Computed values

At the HSE12 level, Sc2TiRu3Si3 (010) (space group Amm2) (thickness t = 17.4 Å) shows a density of states within about 0.2 eV of the Fermi level of 0.283 states/eV per atom.

According to HSE06, a neutral Al vacancy defect in HfTiInAl (space group P4mm) (32-atom simulation cell, with respect to the elemental phases) (remark: doubtful: it includes the strain energy of another functional's geometry) has a defect formation energy of 3.36 eV.

At the HSE06 level, In8N5As3 (space group P3m1) shows a density of states within about 0.4 eV of the Fermi level of 0.064 states/eV per atom.

At the HSE06 level, a Ge dopant on a Ga site (12-fold site) in SrCoGa5 (space group P4/mmm) (substituted fraction x = 1/20) shows a density of states within about 0.4 eV of the Fermi level of 0.299 states/eV per atom.

At the SevenNet-l3i5 (machine-learned potential) level, a F dopant on an O site in infinite-layer BaCuO2 (substituted fraction x = 1/16) shows a substitution energy of -1.99 eV.

At the HSE06 level, a neutral S vacancy defect (6-fold site) in LiSbS2 (space group R-3) (cell size N_atoms = 48) shows a computed widest gap near the Fermi level of 1.466 eV and a computed gap between filled and empty levels of 1.466 eV.

According to r2SCAN, MgZnTe2 (110) (space group I-42d) (thickness t = 6.7 Å) has a surface energy of 0.37 J/m².

At the PBE0@PBE level, Al3PAs2 (010) (space group Imm2) (thickness t = 17.9 Å) shows an ionization potential of 6.19 eV.

At the LDA level, a two-dimensional (2D) nanosheet of Hf5Se6Te4 (space group Cm) (2-layer slab) shows a work function of 5.21 eV.

According to M06-SX, a neutral Te antisite on the Se site (site 1 of 3) in Hf3S2Se3Te (space group Cm) (cell size N_atoms = 27) has a computed widest gap near the Fermi level of 0.900 eV and a computed gap between filled and empty levels of 0.900 eV.

At the HSE06 level, the (100) surface of BaAu3Ge (space group I4mm) (4.7 Å film) shows a computed band gap of 0.00 eV.

At the vdW-DF2 level, a Bi dopant on a Mg site in Cs3MgH5 (space group I4/mcm) (substituted fraction x = 1/4) (remark: doubtful: it includes the strain energy of another functional's geometry) shows a substitution energy of 3.61 eV.